Computed values

Formula; Space group; experimental value; Functional; Remark; Enthalpy of formation [eV atom⁻¹]
KNiF₂Cl₂; No. 123; -; r2SCAN; -; -1.7
ordered Ta₀.₅Nb₀.₅N; No. 25; -; PBEsol; -; -1.3
RbOsF₆; No. 166; -; PBEsol; -; -2.2
Ba₂SrSc; No. 216; -; MACE-MPA-0 (machine-learned potential); -; 0.3
InGaBAlP₄; No. 6; -; WC; doubtful: it includes the strain energy of another functional's geometry; -0.2
TiRh; No. 10; TiRh (phase not stated): formation enthalpy = -143 kJ/mol (calorimetry at 1400 K, high-temperature mixing calorimetry); r2SCAN; -; -0.8
Na2TiTeO6; R3; -; PBEsol; -; -2.0
BaTiRuAs₂; No. 119; -; r2SCAN; -; -1.0
Ag₂Sn; No. 15; -; LDA; doubtful: it includes the strain energy of another functional's geometry; 0.0
CoCuAl₂; No. 123; -; LDA; -; -0.4
LuAgSeTe; No. 166; -; rMS-RPBEl; -; -1.0
Al₂S₃; No. 9; Al2S3 (P61): formation enthalpy = -724 kJ/mol (single crystal, 298 K); r²SCAN+rVV10; -; -1.3